Computed values

[HISS+SOC] CsMo3S3 in P63/m, hexagonal, (0001)-oriented surface, 8.8 Å film (remark: doubtful: the gap is so narrow that the bands may be crossed or inverted): calculated Eg^dir = 0.135 eV
[HSE06] SrSnS3 in Cmcm, orthorhombic, neutral interstitial sulfur (S_i), 30-atom cell: calculated widest DOS gap near the Fermi level EF = 1.285 eV, calculated energy gap between occupied and unoccupied states = 1.285 eV
[HSE06] La2Y2Sn2O in I4/mmm, tetragonal, neutral yttrium vacancy (V_Y), 35-atom cell: electronic density of states near the Fermi level (within about 0.4 eV) = 0.589 states/eV per atom
[HSE03] Ca2In2Bi3 in C2/m, monoclinic, (001)-oriented surface, 10.5 Å film: E_vac − EF = 3.9 eV
[r2SCAN] Sr2PbO4-type Cd2SnO4, neutral interstitial tin (Sn_i), 28-atom cell: max. displacement of host atoms = 2.193 Å
[SOGGA] Sc2Zr2N3 in C2/m, monoclinic, (001)-oriented surface, 10.9 Å film: E_vac − EF = 3.4 eV
[HSE06] kononovite (NaMgSO4F), neutral sulfur vacancy (V_S), 32-atom cell, from the pure elements (remark: doubtful: it includes the strain energy of another functional's geometry): ΔEf = 15.5 eV
[WC] Sr2ZnGa4Al3 in P-4m2, tetragonal, neutral aluminum on the gallium site (Al_Ga) (site 1 of 3), 30-atom cell: electronic density of states near the Fermi level (within about 0.4 eV) = 0.260 states/eV per atom
[PBEsol] MgCd2Te3 in Cc, (010) surface, 20.6 Å film: ionization potential (IP) = 5.4 eV
[HSE06] La2Zn3Ag5 in C2, monoclinic (remark: doubtful: it includes the strain energy of another functional's geometry): formation energy = -0.2 eV/atom
[BLYP] Zr2Ti2CrN5 in I4/mmm, tetragonal, (110)-oriented surface, 4.4 Å film (remark: doubtful): electronic density of states near the Fermi level (within about 0.2 eV) = 0.422 states/eV per atom
[PBEsol] Ti2TaSn in P42/mmc, tetragonal: electronic density of states near the Fermi level (within about 0.4 eV) = 1.389 states/eV per atom
[TM] Hf6MnSn2 in P-62m, hexagonal: electronic density of states near the Fermi level (within about 0.4 eV) = 0.872 states/eV per atom
[PBEsol] RaSrBr4 in R-3m, neutral Ra interstitial, 24-atom cell, from the pure elements: ΔEf = 1.8 eV
[r2SCAN] TaMo in C2/m, (100) surface, 15.9 Å film: E_vac − EF = 3.9 eV
[r2SCAN] WMo2O6 in P42/mnm, tetragonal, (100)-oriented surface, 7.4 Å film: surface energy per unit area = 1.6 J/m2